- Sr2CuGaO3S (space group P4/nmm), temp. 300 K: DFT-r2SCAN cubic forces at classical thermal displacements percent of harmonic 18, four phonon percent of heat carrying phonons scattering 16, tunnelling percent of conductivity 13
- Al2SnO4F2 (space group Pnma), temp. 300 K: DFT-r2SCAN cubic forces at classical thermal displacements percent of harmonic 13, four phonon percent of heat carrying phonons scattering 3, tunnelling percent of conductivity 6
- Ni6O7 (space group P-1), temp. 300 K: r2SCAN+U cubic forces at classical thermal displacements percent of harmonic 16, four phonon percent of heat carrying phonons scattering 3, tunnelling percent of conductivity 7
- Sr2WN3 (space group P-1), temp. 600 K: DFT-r2SCAN cubic forces at classical thermal displacements percent of harmonic 21, four phonon percent of heat carrying phonons scattering 14, tunnelling percent of conductivity 19